DFT results

## AuZrF₆ (P-1)
r²SCAN+rVV10+SOC results
density of electronic states g(E) within roughly 0.2 eV on either side of the Fermi level: 0.570 states/eV per atom

## AlHf₂Si₂ (Immm), (010) biaxial strain, ε = +0.8%
PBEsol results
density of electronic states g(E) within roughly 0.2 eV on either side of the Fermi level: 0.408 states/eV per atom
strain-induced change in total energy: 1.695 meV atom⁻¹
mean in-plane stress σ∥ (positive = tensile): 2.044 GPa

## MoWGe₄ (C2/m)
r²SCAN results
density of electronic states g(E) within roughly 0.2 eV on either side of the Fermi level: 0.182 states/eV per atom
orientationally averaged unscreened plasma frequency: 2.481 eV
orientation-averaged ρλ product: 47.96 10⁻¹⁶ Ω m²

## AgHfSc₄ (P4/mmm)
vdW-DF2 results
density of electronic states g(E) within roughly 0.2 eV on either side of the Fermi level: 1.772 states/eV per atom